Computed values

An O atom (bonded to 1 Ga and 3 Zn; 3.87 Å from the defect) at interstitial H (charge -1; as a hydroxyl; nearest metals Ga at 2.3 Å, Zn at 2.4 Å, Zn at 2.5 Å, Ga at 2.6 Å and In at 2.8 Å) in amorphous phase of In-Ga-Zn-O with 1:1:2 cation stoichiometry was studied in r2SCAN (remark: not checked against measurements; a learned potential made the glass; metals trap two of the electrons, and in HSE06 such forms are almost never as stable as charge +1; includes a lasting rearrangement of the glass; without the cell's charged background, about 0.2 eV higher per unit of positive charge; with the core hole its sign may differ), where its initial-state O 1s core-level binding energy shift relative to the O average in the defect-free film equals 0.12 eV and its initial-state O 1s core-level binding energy shift relative to the same atom in the defect-free structure equals -0.34 eV. The etch step (*Ge)2(*SiH)SiH + F2(g) → (*Ge)2SiHF + *SiHF (F2 breaking the Si-Si dimer bond; Ge in place of two of the site's Si neighbours) on dimer-reconstructed Si(100)-(2×1) surface with each dimer atom capped by one H (simulation cell with a 1.18 nm² cross-section parallel to the surface) was studied in ωB97M-V//r²SCAN+rVV10 (remark: not checked against measurements), where its E(product) − E(separated reactants) equals -8.01 eV and its reaction energy ΔE = E(product) − E(separated reactants), most favorable site found equals -8.09 eV. Within r²SCAN+rVV10, one Co atom on free-standing monolayer 1H-MoTe2 with one Te vacancy in the upper face (where it lands from above) is found to have a Bader partial charge of cobalt of -0.05 e, a Hirshfeld magnetic moment of Co of 1.61 μB, a total spin moment of the cell of 1 μB, a d_min(Co–Mo) of 2.33 Å and a d_min(Co–Te) of 2.78 Å. the gas-phase dissociation LaFCl2 → LaCl2 + F was studied in r²SCAN-D4//ωB97X-D3(BJ) (remark: not checked against measurements), where its bond dissociation energy at 0 K equals 6.73 eV. an adlayer of CN on Si-terminated hexagonal MoSi2(10-11) (1.07 nm² cell) was studied in r²SCAN+rVV10//rev-vdW-DF2 (remark: not checked against measurements; the surface itself rearranges; may be too high, as it was run without spin; may be far too high, as forms that rebuild the surface were set aside), where its average formation energy per adsorbate at a coverage of 14.1 nm⁻², relative to gas-phase CH₄, NH₃ and H₂ equals 3.04 eV. F_O in low-density a-InGaZnO₄ (4.75 g/cm³) (on O site, pre-defect bond distances to Ga/In/In = 1.83/2.10/2.21 Å) was studied in DD-PBE0 (remark: a learned potential made the glass; not checked against measurements; one site in one model; includes a lasting rearrangement of the glass), where its charge-state transition level (1+/1-) under the CBM equals 0.29 eV. solid Ga(hfac)(Me)2 (molecular crystal, I41/a, Z = 8 per primitive cell, hypothetical packing taken from the In analogue, ordered model of a disordered structure) was studied in rev-vdW-DF2, where its ρ equals 1.880 g/cm3, its lattice constant a equals 19.946 Å and its lattice constant c equals 10.901 Å. TaCl5 adsorbed on a free monolayer of MoS2, with one top S in 16 missing (coverage 0.72 per nm², intact) was studied in rev-vdW-DF2//r²SCAN+rVV10 (remark: not checked against measurements), where its E_ads (negative for stable adsorption) equals -0.54 eV.